DFT results

When a film of LuS (100) (Fm-3m) on FeS2 (100) (Pa-3) is calculated with r²SCAN+rVV10 with HSE06 band edges (remark: this method failed a lab check: a barrier's change between two metals on one substrate), the electron barrier is 0.596 eV and the hole barrier is 1.64 eV.
We ran r²SCAN+rVV10 with HSE06 band edges on a film of Mo (111) (Im-3m) on Nd2O2S (0001) (P-3m1) (remark: this method failed a lab check: a barrier's change between two metals on one substrate; 4f levels left out) and found that its electron barrier is 0.928 eV and its hole barrier is 2.96 eV.
When P63/mmc Ru(10-10) on F-43m ZnTe(110) is calculated with r²SCAN+rVV10 with HSE06 band edges (remark: this method failed a lab check: a barrier's change between two metals on one substrate), the electron barrier is 0.837 eV and the hole barrier is 1.20 eV.
When P63/mmc NiSb(10-10) on R-3c NaNO3(10-14) is calculated with r²SCAN+rVV10 with HSE06 band edges (remark: this method failed a lab check: a barrier's change between two metals on one substrate), the electron barrier is 1.86 eV and the hole barrier is 3.27 eV.
We ran r²SCAN with HSE06 band edges on Tm on Cd2SeTe(001) (remark: this method failed a lab check: a barrier's change between two contacts on one III–V crystal; this method failed a lab check: a barrier's change between two nitrides or other such compounds on Si or Ge; 4f levels left out) and found that its electron barrier is -0.329 eV and its hole barrier is 1.43 eV.
When Im-3m Nb(111) on P63/mmc BaAgSb(11-20), fit 3 is calculated with r²SCAN+rVV10 with HSE06 band edges (remark: this method failed a lab check: a barrier's change between two metals on one substrate), the electron barrier is 0.368 eV and the hole barrier is -0.0131 eV.
When a film of Re (10-10) (P6_3/mmc) on ZrO2 (110) (P2_1/c) is calculated with r²SCAN+rVV10 with HSE06 band edges (remark: this method failed a lab check: a barrier's change between two metals on one substrate), the electron barrier is 1.63 eV and the hole barrier is 3.58 eV.
When Ti (0001) on top of NaCl (110) is calculated with r²SCAN+rVV10 with HSE06 band edges, the electron barrier is 1.17 eV.